Simulation summary

Task: estimate the r2SCAN result for Ga2Pt2O7 (Fd-3m, cubic) (remark: has imaginary modes).
Answer: minimum phonon frequency (negative if imaginary) -55 cm⁻¹ and max. phonon frequency 824 cm⁻¹